We ran r²SCAN+rVV10 on Cs2HgF4 (I4/mmm) and found that its lowest optical vibration is 52 cm⁻¹ and its width of negative permittivity between 30 and 330 cm⁻¹ is 40 cm⁻¹.
When Cs2AgBiCl6 (P-3m1) is calculated with r²SCAN+rVV10, the lowest optical vibration is 36 cm⁻¹ and the top vibration frequency is 260 cm⁻¹.
When Sr4BN3F2 (R-3m) is calculated with r²SCAN+rVV10, the lowest optical vibration is 46 cm⁻¹, the highest vibration at Γ, with the longitudinal shift is 1859 cm⁻¹ and the total width of the hyperbolic ranges is 337 cm⁻¹.
When V3H (C2/m) is calculated with r²SCAN, the lowest optical vibration is 157 cm⁻¹, the highest vibration at Γ, without the longitudinal shift is 1705 cm⁻¹ and the frequency of H in step with its own copies is 1469 cm⁻¹.
We ran r²SCAN+rVV10 on BaPb2I6 (P-62m) and found that its lowest optical vibration is -51 cm⁻¹ and its top vibration frequency is 128 cm⁻¹.
When TlGeBrCl2 (Cm) is calculated with r²SCAN+rVV10, the lowest optical vibration is 25 cm⁻¹ and the highest vibration at Γ, with the longitudinal shift is 287 cm⁻¹.
When LuZnGa3 (I-4m2) is calculated with r²SCAN, the lowest optical vibration is -34 cm⁻¹ and the highest vibration at Γ, without the longitudinal shift is 278 cm⁻¹.
We ran r²SCAN+rVV10 on Ba2BiBrCl6 (Immm) and found that its lowest optical vibration is -22 cm⁻¹ and its top vibration frequency is 248 cm⁻¹.
We ran r²SCAN+rVV10 on Ruddlesden-Popper Ba2ZrO4 and found that its lowest optical vibration is 86 cm⁻¹ and its highest vibration at Γ, with the longitudinal shift is 658 cm⁻¹.
When CsCuZrSe3 (Cmcm) is calculated with r²SCAN+rVV10, the lowest optical vibration is 32 cm⁻¹ and the highest vibration at Γ, with the longitudinal shift is 248 cm⁻¹.
When PbHg2F6 (P-3m1) is calculated with r²SCAN, the lowest optical vibration is 47 cm⁻¹ and the width of negative permittivity between 30 and 330 cm⁻¹ is 133 cm⁻¹.
When LiNiAs (Pnma) is calculated with r²SCAN, the lowest optical vibration is 68 cm⁻¹, the highest vibration at Γ, without the longitudinal shift is 434 cm⁻¹ and the root-mean-square frequency of the vibrations is 258 cm⁻¹.